Calculated properties

Calculations on [Ce(C2H3O2)2(H2O)6]²⁺(aq) (bicapped square antiprismatic, singlet, ligand bound by 4 carboxyl O; ligand, in any protonation state: acetate) with B3LYP-D4/C-PCM with no outer waters yield a shortest bond length from Ce to the ligand's carboxyl O of 2.418 Å, a longest bond length from Ce to the ligand's carboxyl O of 2.457 Å, a shortest bond length from Ce to water of 2.489 Å and a longest bond length from Ce to water of 2.553 Å.